First-principles data

Compound  Space group  System  Method  Remark  Result
GaAs  -  interstitial lithium, charge +1, atom: Li with 4 As at 2.50 Å and 6 Ga at 2.89 Å, part of the defect  r²SCAN ΔSCF  such values missed their lab check, which had only other elements; one k-point can split like atoms by about 0.3 eV  Li 1s binding energy minus that of lithium substituting for gallium in charge state -2 3.06 eV; initial-state component of the Li 1s XPS chemical shift, referenced to lithium substituting for gallium in the -2 charge state 2.94 eV; final-state component of the Li 1s CLS (vs. Li_Ga with q = -2) 0.12 eV
a-HfO2 with 6.7 F/nm²  -  reaction Hf* + 4 F* + Zn(C2H5)2(g) → Hf vacancy + HfF3(C2H5)(g) + ZnF(C2H5)(g) at a top Hf atom (originally bonded to 5 F and 1 O), cell area 1.19 nm²  r²SCAN+rVV10  this method missed its lab check on which materials etch; one patch of a glass that a learned potential made; the surface is metastable, as it has a lower form  overall reaction energy, normalised to the number of atoms removed 5.34 eV
monolayer puckered SnSe (free-standing) containing N_Se  -  -  dielectric-dependent range-separated hybrid r²SCAN  a charge is only barely stable  most stable charge state for E_F at midgap -1 e; maximum stable defect charge q_max 1 e; lowest stable charge state -2 e
N_Si in NiSi2(111) (Si termination, depth 4.6 Å)  -  N shifts off the site during geometry optimization  rev-vdW-DF2  -  N z-coordinate relative to the top atoms of the clean slab (positive towards vacuum) -3.57 angstrom; off-center displacement of N 1.22 angstrom; d_min(N–Si) 1.72 angstrom; d_min(N–Ni) 2.04 angstrom; net charge on nitrogen (Bader partitioning) -1.84 e; max. host atom displacement 0.88 angstrom
low-density a-InGaZnO4 (ρ = 4.75 g/cm³)  -  H atom (neighbours Zn at 1.78 Å (which has 3 O), In at 1.97 Å (5 O), Zn at 1.97 Å (3 O); nearest O at 2.72 and 2.74 Å) at an O vacancy holding one H (charge +1; as H on metal; the missing O was bonded to 1 In and 3 Zn; nearest metals Zn at 1.9 Å, In at 1.9 Å, Zn at 2.0 Å, Zn at 3.1 Å and Zn at 3.2 Å)  DFT (r2SCAN)  such values missed their lab check, which had only other elements; a learned potential made the glass  ²H quadrupole coupling constant C_Q -0.038 MHz; η_Q 0.81
Si_Al substitutional defect at the coincidence-site interface of Al3Sc(111) and Ta-terminated WC-structured TaN(0001)  -  one solute per 0.87 nm² of interface, lattice-matched at 1:4 surface cells with a 0° twist, mismatch strain of -1.6% and -1.6% taken up by TaN  DFT-PBEsol  the same calculation in r2SCAN missed its lab check; an idealized interface, with no sites tried inside the TaN; the conductor would break within itself first  ΔW_sep per solute atom (Rice-Wang), solute on the TaN fracture surface, negative for embrittlement 0.72 eV
dissociation of ReO3F⁻ into ReO3⁻ and F in the gas phase  -  -  ωB97M-V//ωB97X-D3(BJ)  not checked against measurements  D(0 K) 3.67 eV
Ga-doped tetragonal (P42/nmc) ZrO2 with Ga on 12.5% of cation sites and compensating vacancies on 3.12% of O sites  -  in-plane lattice fixed to the polar phase's (001) plane at 0% biaxial strain, most stable orientation of this phase, one Zr28Ga4O62 special quasirandom structure  HSE06 on r²SCAN+rVV10 geometries  not checked against measurements; the tetragonal cell is distorted, and is tetragonal only on average  theoretical bandgap energy (counting any defect levels) 5.37 eV
gas-phase ion-pair formation e⁻ + SiHMe3 → SiMe3⁺ + H⁻ + e⁻  -  -  ωB97M-V//ωB97X-D3(BJ)  not checked against measurements  reaction threshold energy from thermochemistry at 0 K 9.34 eV
otherwise H-saturated 4H-SiC(0001)  -  reaction SiHCl3(g) → SiCl3* + H* (dissociative adsorption) at two neighbouring top atoms (bare Si and bare Si), surface supercell of 0.98 nm²  ωB97M-V//r²SCAN+rVV10  not checked against measurements; its electronic state is in doubt  E_ads of the unreacted molecule (negative = bound) -0.36 eV; energy of reaction, from isolated reactants to product -3.16 eV
polar Pca2₁ phase of HfO2 with 12.5 cat.% Gd and 12.5 cat.% Ta  -  no applied stress, one SQS realization with cell contents Hf24Gd4Ta4O64  HSE06 on r²SCAN+rVV10 geometries  not checked against measurements; 4f levels left out  theoretical bandgap energy (counting any defect levels) 5.22 eV
amorphous gallium-zinc oxide (5:1 Ga:Zn)  -  12 Zn atoms, defect-free, melt-quenched sample 1  DFT (r2SCAN)  not checked against measurements; a learned potential made the glass  SD over atoms of the Zn 1s chemical shift (initial state) 0.27 eV; lowest initial-state Zn 1s BE shift relative to the site average -0.48 eV; largest positive deviation of the initial-state Zn 1s core-electron binding energy (CEBE) from its mean over the atoms 0.56 eV
bare Ru(0001) surface  -  reaction Ru(C6H6)(chd) → C12H13Ru* + H* (by C-H scission; Ru(C6H6)(chd) = (benzene)(1,3-cyclohexadiene)ruthenium) at a full inhibitor layer of (dimethylamino)trimethylsilane (bound by SiMe3(NMe2) → SiC5H14N* + ½ H2; 1.9 per nm²), less one molecule per cell,, supercell area of 1.57 nm²  r²SCAN+rVV10  not checked against measurements  reaction energy with the products still adsorbed, referenced to the separated reactants -2.34 eV
I/t-MoSi2(112) adlayer system with atomic I on the Si termination  -  A = 1.24 nm²  optB88-vdW//rev-vdW-DF2  not checked against measurements; the surface itself rearranges  ΔE_f per adsorbate at 5.6 nm^-2 vs. I2(g), mean -1.40 eV; ΔE_f per adsorbate at 6.5 nm^-2 vs. I2(g), mean -1.30 eV; ΔE_f per adsorbate at 7.3 nm^-2 vs. I2(g), mean -1.23 eV; ΔE_f per adsorbate at 8.1 nm^-2 vs. I2(g), mean -1.11 eV; ΔE_f per adsorbate at 8.9 nm^-2 vs. I2(g), mean -0.90 eV; ΔE_f per adsorbate at 9.7 nm^-2 vs. I2(g), mean -0.76 eV
an isolated pair of neutral Cr and Pt atoms  -  lowest electronic state found, relative to the separate atoms  scalar-relativistic MP2  not checked against measurements; lacks spin-orbit coupling, which matters here; less sure, as one determinant describes the pair poorly  interaction energy at a separation of 1.8 Å -0.406 eV; interaction energy at a separation of 2 Å -2.009 eV
δ-AuSn  P6_3/mmc  -  LAK  not checked against measurements  ballistic conductance per unit area across the (0001) plane 0.684 ×10¹⁵ S/m²; ballistic conductance per unit area across the (10-10) plane 0.688 ×10¹⁵ S/m²; ballistic conductance per unit area across the (11-20) plane 0.700 ×10¹⁵ S/m²; ballistic conductance per unit area across the (10-11) plane 0.664 ×10¹⁵ S/m²; orientation-averaged ballistic conductance per unit area 0.670 ×10¹⁵ S/m²